## an isolated pair of neutral Cd and W atoms, lowest electronic state found, relative to the separate atoms
scalar-relativistic MP2 results
remark: not checked against measurements; lacks spin-orbit coupling, which matters here
V(r = 1.8 Å): 9.774 eV
V(r = 2 Å): 3.913 eV
V(r = 2.2 Å): 1.180 eV
V(r = 2.4 Å): -0.002 eV
V(r = 2.6 Å): -0.431 eV